PBEsol on HSE06 geometries predicts that an O dangling bond (backed by one Si) (charge +1; 4.2 Å into the amorphous SiO2 from the interface; nearest its centre are O at 0.0 Å, Si at 1.6 Å and Si at 1.6 Å) in a stack of SiO₂/Si(111) interface (remark: atoms' shifts narrowly missed their lab check; one small model of the interface; atoms move off their sites; the defect has rebonded away from its first site) has an initial-state O 1s binding-energy shift caused by the defect (one atom 3.9 Å from the defect's centre, the higher in value of 2 sorts there) of 0.18 eV, an initial-state Si 2p binding-energy shift caused by the defect (one atom 3.9 Å from the defect's centre) of 0.16 eV and an initial-state Si 2p binding-energy shift caused by the defect (one atom 4.0 Å from the defect's centre) of 0.33 eV.